With PBEsol, we obtain for FeCo2B (Pnma, orthorhombic) a magnetic moment per atom of 1.11 μB/atom. Calculations on NiGe2 (C2/m) with PET-OMat-S (machine-learned potential) yield a bulk elastic modulus of 103 GPa. With PBEsol, we obtain for W5Mo7 (P2/m, monoclinic) (+1% equibiaxial strain in (001)) (remark: doubtful) a DOS within ~0.4 eV of EF of 0.560 states/eV per atom. Calculations on RbKH2I4 (I422, tetragonal) (uniaxial strain ∥ [100]: +1.5%) with HSE06 yield a calculated bandgap of 4.67 eV. Calculations on CsSnF3 (R3c, rhombohedral) (same cell size and shape as CsPbF3) with LDA yield an orientationally averaged effective hole mass (harmonic average) of 1.037 m_0. With rev-vdW-DF2, we obtain for Zr2Pt2Te3Se5 (Pm, monoclinic) (ε = +1.6% along [010], all other strain components zero) a DOS within ~0.4 eV of EF of 0.262 states/eV per atom, an E_strain of 2.119 meV atom⁻¹ and a uniaxial tensile stress (negative in compression) of 1.758 GPa. With PBEsol, we obtain for Ga2SeS (P2/m, monoclinic) (ε = +1% along [010], all other strain components zero) (remark: doubtful) a CBM effective mass of 0.37 m_0. With PBEsol, we obtain for C2H8Cl2N4O2Zn (P-1, triclinic) a CBM effective mass of 0.67 m_0.